{"compound": "aqueous Ge–Ge bond scission in the Ge model cluster GeH2(GeH3)–GeH3 by HF", "system": "explicit solvation by 4 extra waters, 1 molar etchant, direct channel, not via an adduct", "method": "ωB97M-V/C-PCM//B3LYP-D4", "remark": "this method missed its lab check; the change with temperature is unreliable; a structure keeps a stray imaginary mode; ωB97M-V's barriers for Ge and SiGe are far above those from measured etch rates", "decadic logarithm of the Eyring–Polanyi rate per bond in s⁻¹ at 80 °C with etchant at 1 mol dm⁻³": -12.4}
{"compound": "HF-mediated scission of the Si–O bond of Si(CF3)(OH)2-OSiH3, a cluster model of a low-κ film or a silane monolayer, in water", "system": "extra explicit waters: 3, etchant: 1 M, mechanism: associative", "method": "PBE0-D3(BJ)/SMD//B3LYP-D4", "remark": "this method missed its lab check; the change with temperature is unreliable", "decadic logarithm of the Eyring–Polanyi rate per bond in s⁻¹ at 80 °C with etchant at 1 mol dm⁻³": 6.5}
{"compound": "Ti-N cleavage by F⁻(aq) in TiF3-NHTi(OH)3 (oxidized Ti nitride surface, cluster model)", "system": "microsolvated by 3 extra waters, 1 mol/L etchant, metal binds the entering ligand first", "method": "ωB97M-V/C-PCM//B3LYP-D4", "remark": "this method missed its lab check; the change with temperature is unreliable; the metal has fewer neighbors than in many solids, so may react far more easily than its film; the metal may hold too few waters; ωB97M-V's barriers on metals are below measured ones; forms with a further bridge, which can be much lower, were left out", "decadic logarithm of the Eyring–Polanyi rate per bond in s⁻¹ at 80 °C with etchant at 1 mol dm⁻³": 7.3}